First-principles data

Within r2SCAN meta-GGA, PtZnAg₂ (space group P4mm, #99) (on the lattice of PtAuAg2) is found to have a (ρλ)_ab of 9.875 10⁻¹⁶ Ω m² and a bulk resistivity × MFP, c direction of 11.26 10⁻¹⁶ Ω m².
YNbO₄ (space group I4₁/amd, #141) (on the lattice of YVO4) was studied in DFT (PBEsol), where its static relative permittivity equals 10.
Within DFT-LDA, CaPN (space group P21/m) is found to have an atomic volume of 16 Å³/atom.
ordered Sn₀.₅Si₀.₅S₂ (space group I4̄, #82) was studied in DFT (PBEsol), where its atomic volume equals 25 Å³/atom.
MgS₂ (space group Pnnm, #58) was studied in DFT (PBEsol), where its lowest zone-center optical phonon frequency (negative if imaginary) equals 76.74 cm-1, its orientation-averaged phonon thermal conductivity at 300 K equals 10.06 W m-1 K-1 and its directionally averaged lattice thermal conductivity at 300 K without isotope scattering equals 10.22 W m-1 K-1.
Cu3Au-type Pd₃Sn (+3% biaxial strain in the (110) plane, other dimensions held) was studied in MACE-MPA-0 (machine-learned potential) (remark: without LO-TO splitting), where its ω_max(Γ) equals 165 cm-1.
Within SOGGA, LiSrP (space group P4/nmm, #129) is found to have a ΔH_f of -1.0 eV per atom.
AgZn5 (space group P-62m) was studied in DFT (PBEsol), where its (ρλ)_ab equals 17.45 10⁻¹⁶ Ω m², its bulk resistivity × MFP, c direction equals 11.11 10⁻¹⁶ Ω m², its polycrystalline Poisson's ratio ν (Hill average) equals 0.283, its longitudinal sound velocity v_l (polycrystalline) equals 4.534 km/s, its transverse elastic wave velocity in the polycrystal equals 2.495 km/s and its Debye temperature from elastic constants equals 341.4 K.
VRu₂Zn (space group P4/mmm, #123) (-0.5% uniaxial strain along [110]) was studied in SCAN, where its average DOS within approximately ±0.2 eV of the Fermi level equals 0.634 states/eV per atom and its average v_F equals 3.712 10⁵ m/s.
Within DFT (PBEsol), BaAg₂As₄ (space group Fddd, #70) (on the lattice of BaAg2P4) is found to have a lowest zone-center optical phonon frequency (negative if imaginary) of -27.61 cm-1.
Within DFT (PBEsol), BaLiIn₃ (space group I4̄m2, #119) is found to have an atomic volume of 28 Å³/atom.
ordered MgSn₀.₇₅Ge₀.₂₅Sb₂ (space group P1, #1) was studied in SOGGA, where its atomic volume equals 33 Å³/atom.
LaMoN₃ (space group Cmcm, #63) was studied in DD-r2SCANH, where its theoretical E_g^dir equals 2.094 eV.
Within SOGGA, Y3PdZn2 (space group P-3m1) is found to have an atomic volume of 21 Å³/atom.
HfCuAg₃Zn (space group R3m, #160) was studied in HSE06 hybrid DFT (remark: without LO-TO splitting), where its ω_max(Γ) equals 298 cm-1.
CdSiF₆ (space group R3̄, #148) (+2% biaxial strain in the (10-10) plane, other dimensions held) was studied in DFT (PBEsol), where its E(ε) − E(0) equals 2.233 meV atom⁻¹ and its half-trace of the in-plane stress tensor (compression negative) equals 1.338 GPa.